According to DD-r2SCAN, Ga on Al's site next to a vacancy of O in α-Al2O3 [R-3c] (net spin 1 μB at charge +1 and 0 μB at charge 0) (remark: one charge is never the lowest (negative U); such values missed their lab check) has a vertical PL energy, conduction band electron captured by the defect at q = +1 of 3.82 eV, a vertical defect-to-conduction-band transition energy, initial charge 0 of 7.66 eV, a vertical emission energy for radiative capture of a hole by the defect in charge state 0 of 2.49 eV and a vertical absorption energy for exciting a valence band electron to the defect at charge +1 of 6.33 eV.
At the r²SCAN level, Sc on Hf's site next to a vacancy of O in monoclinic HfO2 [P21/c] (on the O site with 4 Hf neighbours at a mean 2.20 Å, net spin 0 μB at charge -1 and 1 μB at charge -2) (remark: the pair isn't bound at some charges; one charge would lose its carrier to a band; the host also self-traps holes; such energies were too low in their lab check) shows a vertical emission energy for radiative capture of a hole by the defect in charge state -2 of 4.02 eV.